formula, symmetry, system, theory, remark, surface energy σ [J/m^2]
BaMnRuP2, I-4m2, "(100) surface, 7.8 Å film", WC, doubtful: it includes the strain energy of another functional's geometry, 1.55